DFT results

* Cd₃Se₂Te (space group P3m1): PBE calculated smallest direct gap 0.156 eV